* AsSbS₃ (C2/m, monoclinic): r2SCAN+D3(BJ) average nearest-neighbor distance around As (CN = 3) 2.338 Å